Simulation summary

* monoclinic WTiNb2O8 [Pm], under uniaxial strain of +1% in the [001] direction, other dimensions fixed: PBEsol computed E_gap 0.00 eV
* hexagonal SrAu5 [P6/mmm], under uniaxial strain of +1.5% in the [0001] direction, other dimensions fixed: LDA computed E_gap 0.00 eV
* MgZrTa2O8 [Cm]: PBE computed E_gap 3.25 eV
* TaWSi4 [C2/m], +3% uniaxial strain along [100]: PBE computed E_gap 0.00 eV
* tetragonal PbTiO3 [P4mm]: PBE0 computed E_gap 3.93 eV
* orthorhombic Zr2N2ClBr [Pmm2]: HSE06@PBE computed E_gap 3.12 eV
* NbO2, sheet: rev-vdW-DF2 computed E_gap 0.00 eV
* orthorhombic HfSiO4 [Cmmm]: r2SCANh computed E_gap 3.30 eV [expt.: HfSiO4 (amorphous): band gap 6.0 eV]